{"formula": "MgCdSi2As4", "sg": "I-4", "case": "interstitial H, in the growth limit that most favours this defect", "xc": "r2SCAN with HSE06 band edges", "defect formation enthalpy with the Fermi energy at midgap [eV]": 1.72}
{"formula": "C15b MgCu4Sn(100) surface", "case": "Mg-terminated, with 2 Cu beneath", "xc": "r2SCAN", "WF [eV]": 3.47}
{"formula": "Ga-1212 (Sr2PrCu2GaO7)", "case": "(310) face, Cu-terminated, with Cu and Sr beneath", "xc": "r2SCAN", "WF [eV]": 4.29}
{"formula": "dicobalt boride(001) surface", "sg": "Pnma", "case": "Co-terminated, with B beneath", "xc": "r2SCAN", "displacement of surface cobalt atoms away from the middle of the slab [Å]": -0.15}
{"formula": "FrSc(SeO4)2", "sg": "P-3", "case": "O self-interstitial", "xc": "r2SCAN with HSE06 band edges", "ε(2+/1+) − Ev [eV]": 0.48, "Ec − ε(2+/1+) [eV]": 5.73, "ε(1+/0) − Ev [eV]": 1.25, "Ec − ε(1+/0) [eV]": 4.96, "ε(0/2−) − Ev [eV]": 4.18, "Ec − ε(0/2−) [eV]": 2.04}
{"formula": "haidingerite (CaHAsO4·H2O)", "case": "Si replacing As, in the growth limit that most favours this defect", "xc": "r2SCAN+rVV10 with HSE06 band edges", "remark": "further charges may be stable", "formation energy (charge 0, Fermi level at VBM) [eV]": 2.32, "formation energy (charge -1, Fermi level at VBM) [eV]": 3.87}
{"formula": "silicon nitride", "case": "interstitial In (In_i) diffusion, β-phase, 1+ charge state", "xc": "HSE06", "remark": "this method missed its lab check", "migration energy along the [0 0 1] direction [eV]": 0.05}
{"formula": "LiCuCO3", "sg": "P21/c", "case": "Li self-interstitial, in the growth limit that most favours this defect", "xc": "r2SCAN with HSE06 band edges", "remark": "further charges may be stable", "formation energy (charge +1, Fermi level at VBM) [eV]": 0.72}
{"formula": "rutile titanium dioxide", "case": "complex formed by F replacing O and Nb replacing Ti", "xc": "r2SCAN", "remark": "sensitive to the host's soft mode", "E_rel (lowest found at r = 3.49 Å, q = +2, zero at the nearest pair) [eV]": -0.11, "E_rel (lowest found at r = 3.56 Å, q = +2, zero at the nearest pair) [eV]": -0.09, "E_rel (lowest found at r = 4.08 Å, q = +2, zero at the nearest pair) [eV]": -0.16, "E_rel (lowest found at r = 4.52 Å, q = +2, zero at the nearest pair) [eV]": -0.14, "E_rel (lowest found at r = 4.57 Å, q = +2, zero at the nearest pair) [eV]": -0.13}
{"formula": "Sr2YGaTe5(010) surface", "sg": "Cmc21", "case": "YTe-terminated, with Te beneath, from the bulk band edges", "xc": "HSE06", "EA [eV]": 4.14}
{"formula": "tin(II) phenylphosphonate", "sg": "Cc", "xc": "r2SCAN+rVV10", "theoretical monolayer band gap [eV]": 3.95, "theoretical monolayer direct band gap [eV]": 3.98, "theoretical Eg (monolayer, with SOC) [eV]": 3.95}
{"formula": "Ag2HgSiTe2Se2(100) surface", "sg": "C2", "case": "Ag-terminated, with Te beneath, from the bulk band edges", "xc": "r2SCAN+rVV10", "EA [eV]": 4.37}
{"formula": "ordered Mg0.5Zn0.5Se", "sg": "Pmn21", "case": "Li replacing Zn", "xc": "r2SCAN+rVV10 with HSE06 band edges", "remark": "further charges may be stable", "luminescence band width at 300 K for capture of an electron by the defect with charge 0 [eV]": 0.38}
{"formula": "AgCuGa2O4", "sg": "P-6m2", "case": "Cu vacancy", "xc": "r2SCAN with HSE06 band edges", "ε(0/1−) − Ev [eV]": 0.06, "Ec − ε(0/1−) [eV]": 1.58}
{"formula": "ordered Ba1.5Ca0.5Si(110) surface", "sg": "Ibam", "case": "terminated by a half layer of Ba, with Ba beneath", "xc": "r2SCAN", "onset of empty surface states below the bulk CB edge [eV]": 0.11, "mean of the two principal surface stresses (tension positive) [N/m]": 0.4}
{"formula": "Ba2ZrS4", "sg": "I4/mmm", "case": "Al replacing Zr, in the growth limit that most favours this defect", "xc": "r2SCAN+rVV10 with HSE06 band edges", "remark": "The perfect crystal gains by a distortion that a defect or a carrier set off in another calculation, so it is probably unstable at 0 K, and these numbers are for the undistorted form", "formation energy (charge +3, Fermi level at VBM) [eV]": 1.68, "formation energy (charge +2, Fermi level at VBM) [eV]": 1.24, "formation energy (charge 0, Fermi level at VBM) [eV]": 1.43, "formation energy (charge -1, Fermi level at VBM) [eV]": 1.86}
{"formula": "Zn2TeSe", "sg": "Cm", "case": "neutral Zn vacancy, site 2a at 0.24 0 0.75, Zn-rich", "xc": "r2SCAN+rVV10", "formation energy [eV]": 2.65}
{"formula": "RbOsOBr4", "sg": "C2/m", "xc": "r2SCAN+rVV10", "layer thickness between outermost atomic planes [Å]": 3.59, "basal spacing of the crystal [Å]": 6.14, "shortest interlayer contact [Å]": 3.58}
{"formula": "CaZn2Si2", "sg": "I4/mmm", "case": "(001) surface, ending in half a plane of Ca over Si", "xc": "r2SCAN", "E_surf [J m-2]": 1.00}
{"formula": "tetradymite-type Sb2Te2Se(0001) surface", "sg": "R-3m", "case": "Te-terminated, with Sb beneath, from the bulk band edges", "xc": "r2SCAN+rVV10", "VBM depth below vacuum [eV]": 4.63}
{"formula": "RbSmMo2O8", "sg": "Pbcn", "case": "Ba replacing Rb", "xc": "r2SCAN with HSE06 band edges", "remark": "further charges may be stable", "zero-phonon line for hole capture in charge state 0 [eV]": 3.94, "relaxation energy for hole capture in charge state 0 [eV]": 1.27, "average phonon energy ⟨ħω⟩ for hole trapping at a defect of charge 0 [meV]": 69, "classical activation barrier to radiationless hole capture at a centre of charge 0 [eV]": 1.40, "peak photon energy emitted if hole capture by the 0 charge state is radiative [eV]": 2.67, "FWHM at 300 K of the luminescence from hole capture by a centre of charge 0 [eV]": 0.75}
{"formula": "K2HgCl4·H2O(001) surface", "sg": "Pbam", "case": "terminated by 2 H, with 2 Cl beneath, from the bulk band edges", "xc": "r2SCAN", "VBM depth below vacuum [eV]": 6.94}
{"formula": "BaGa2O4", "sg": "P6322", "case": "(10-10) surface, ending in Ba2O2 over Ga2O3, from the bulk band edges", "xc": "HSE06", "VBM depth below vacuum [eV]": 6.21}
{"formula": "zinc blende ZnTe", "case": "complex formed by Cl replacing Te and Cl replacing Te", "xc": "HSE06", "net spin moment at charge +2 [Bohr magnetons]": 0}
{"formula": "Rb2Cu2TiS4", "sg": "P42/mcm", "case": "Ba replacing Rb", "xc": "r2SCAN with HSE06 band edges", "remark": "further charges may be stable", "ε(1+/0) − Ev [eV]": 2.02, "Ec − ε(1+/0) [eV]": 0.62}
{"formula": "ordered Mg0.25Zn0.75Se(110) surface", "sg": "P-43m", "case": "Zn2Se2-terminated, with MgZnSe2 beneath and, on the other side, MgZnSe2-terminated, with Zn2Se2 beneath", "xc": "r2SCAN", "mean surface energy γ [J m-2]": 0.44, "directionally averaged mean tensile surface stress f [N/m]": 0.3}
{"formula": "α-gallium nitride", "case": "complex formed by Sn replacing Ga and a N vacancy", "xc": "HSE06", "pair binding energy (p-type limit, EF = Ev, positive = bound) [eV]": -0.54, "pair binding energy (EF = Ev + Eg/2, positive = bound) [eV]": 0.31, "pair binding energy (n-type limit, EF = Ec, positive = bound) [eV]": 1.54, "pair binding energy (neutral defects, positive = bound) [eV]": 1.54}
{"formula": "BaMg2Pt(010) surface", "sg": "Cmcm", "case": "Ba-terminated, with 2 Mg beneath", "xc": "r2SCAN", "mean of the two principal surface stresses (tension positive) [N/m]": 0.5}
{"formula": "K2GeF6", "sg": "P-3m1", "case": "interstitial H, in the growth that favours it most", "xc": "r2SCAN with HSE06 band edges", "formation energy (charge +1, Fermi level at VBM) [eV]": -3.44, "formation energy (charge 0, Fermi level at VBM) [eV]": 3.31, "formation energy (charge -1, Fermi level at VBM) [eV]": 9.11}
{"formula": "NbO(AsO4)", "sg": "P4/n", "case": "Cl replacing O, 2c (0.25, 0.25, 0.73)", "xc": "r2SCAN with HSE06 band edges", "remark": "further charges may be stable", "zero-phonon line for hole capture in charge state 0 [eV]": 4.01, "relaxation energy for hole capture in charge state 0 [eV]": 0.57, "average phonon energy ⟨ħω⟩ for hole trapping at a defect of charge 0 [meV]": 101, "lower bound on the Huang–Rhys factor S for hole capture in charge state 0": 5.6, "classical activation barrier to radiationless hole capture at a centre of charge 0 [eV]": 5.26, "peak photon energy emitted if hole capture by the 0 charge state is radiative [eV]": 3.45}
{"formula": "BaThBr6", "sg": "Pmma", "case": "Y replacing Th", "xc": "r2SCAN+rVV10 with HSE06 band edges", "remark": "further charges may be stable", "zero-phonon energy for electron capture at a centre of charge 0 [eV]": 3.01, "Franck–Condon shift for electron capture at charge 0 [eV]": 1.10, "mean phonon energy ħω for electron capture at q = 0 [meV]": 17, "lower bound on the electron–phonon coupling strength (Huang–Rhys S) for electron capture at defect charge 0": 65.4, "classical nonradiative multiphonon (NMP) barrier for electron capture in charge state 0 [eV]": 0.83, "PL band maximum ħω_max for radiative capture of a CBM electron in charge state 0 [eV]": 1.91}
{"formula": "Nb2Co21B6(100) surface", "sg": "Fm-3m", "case": "B-terminated, with 2 Nb beneath and, on the other side, terminated by 4 Co, with 4 Co and Co5B4 beneath", "xc": "r2SCAN", "mean surface energy γ [J m-2]": 2.93, "directionally averaged mean tensile surface stress f [N/m]": 2.0}